At the DFT-r2SCAN level, Na4SiO4 (Cmcm) shows a magnetic moment per atom of 0.00 μ_B/atom.
According to DFT-r2SCAN, V3Pd2TeS6 (P-62m) has a magnetic moment per atom of 0.00 μ_B/atom.
According to r2SCAN+rVV10, ordered Rb0.5Na0.5PaSe3 (P-31m) has a magnetic moment per atom of 0.00 μ_B/atom.
According to DFT-HSE06, PbFeO4B (Pnma) has a magnetic moment per atom of 0.00 μ_B/atom.